| Formula | Symmetry | Theory | Bulk modulus K [GPa] |
|---|---|---|---|
| Ni2AgAl3 | P4/mmm | MACE-MPA-0 (machine-learned potential) | 125 |
| Sc6Zn6Sn2Si | C2/m | PET-OMat-S (machine-learned potential) | 78 |
| K2NiCl5 | I4mm | PBEsol | 16 |
| C40 TaGe2 | - | PET-OMat-S (machine-learned potential) | 152 |